Simulation summary

Calculations on boron nitride (11-22) (P-6m2) with r2SCAN+D4 yield a surface energy σ of 3.8 J m⁻².

With r2SCAN+U, we obtain for BiMoNaO$_6$ (R3) a mass density of 5.99 g cm⁻³ and a decomposition energy (negative if stable) of 204 meV per atom.

With r2SCAN meta-GGA, we obtain for Si: silicon with 2 C and 1 F added, structure 8f9d64 an E$_{rel}$ (start = 0) of -4.29 eV.

Calculations on chalcopyrite copper gallium sulfide with r2SCAN+rVV10 yield a mass density of 4.46 g cm⁻³, a decomposition energy (negative if stable) of -67 meV per atom and a cohesive energy of 4.04 eV per atom. In the lab, it shows a density of 4.35 g/cm³ (chalcopyrite).

With r2SCAN+rVV10, we obtain for CrRh$_2$Te$_4$ (C2/m) a maximum local moment m$_{max}$ of 3.48 μ_B, a saturation magnetization of 0.00 T, a spin polarization ratio at the Fermi energy (absolute value) of 0.0 % and a ferromagnetic stabilization energy relative to the lowest competing magnetic order of -21 meV per magnetic atom.

With r2SCAN meta-GGA, we obtain for Al$_6$SmTh (P-6m2) a cell volume per atom of 21 Å³ per atom.

With r2SCAN, averaged at 300 K, we obtain for LaBi3O4I4 (Amm2) an average hole effective mass of 0.99 m0.

Calculations on HfO2: monoclinic HfO2 with 2 C and 1 N added, and 1 O removed, in charge state +1, structure 8991c7 with PBEsol yield an E$_{rel}$ (start = 0) of -1.54 eV.